DFT results

CsPt(SO4)2 (space group P-1) was studied in r²SCAN, where its r.m.s. amplitude of vibration of cesium parallel to the a axis at 298 K equals 0.137 Å, its root-mean-square displacement of cesium atoms along b at 298 K equals 0.152 Å, its square root of the c-axis mean-square displacement (MSD) of Cs at 298 K equals 0.148 Å, its r.m.s. amplitude of vibration of platinum parallel to the a axis at 298 K equals 0.093 Å, its root-mean-square displacement of platinum atoms along b at 298 K equals 0.120 Å and its square root of the c-axis mean-square displacement (MSD) of Pt at 298 K equals 0.111 Å.
Within r²SCAN, tetragonal SrCaCu2F8 (strontium calcium copper fluoride) (space group #82) is found to have a square root of the c-axis mean-square displacement (MSD) of Sr at 298 K of 0.097 Å, a root-mean-square displacement of strontium perpendicular to the c axis at 298 K of 0.094 Å, a square root of the c-axis mean-square displacement (MSD) of Ca at 298 K of 0.099 Å, a root-mean-square displacement of calcium perpendicular to the c axis at 298 K of 0.093 Å, a square root of the c-axis mean-square displacement (MSD) of Cu at 298 K of 0.143 Å and a root-mean-square displacement of copper perpendicular to the c axis at 298 K of 0.090 Å.